W<sub>3</sub>VSe<sub>4</sub>Te<sub>4</sub> (space group P3m1) was studied in PW91, where its average DOS within approximately ±0.4 eV of the Fermi level equals 0.191 states/eV per atom, its spin polarization ratio near the Fermi energy equals -22.22 % and its highest spin magnetic moment among all atomic sites equals 0.792 μB. InScAl<sub>2</sub>N<sub>4</sub> (space group P3m1) (pressure: 3 GPa) was studied in DFT-PBE, where its average volume per atom equals 13 Å³ per atom. Within PET-OMat-S (machine-learned potential), B2 AuCd (space group Pm-3m) (remark: without LO-TO splitting) is found to have a highest optical phonon frequency at Γ of 109 cm⁻¹. Within SCAN, zinc-blende ZnS (space group F-43m) (remark: doubtful: it includes the strain energy of another functional's geometry) is found to have an energy per atom referenced to the P63mc structure of -0.68 meV per atom.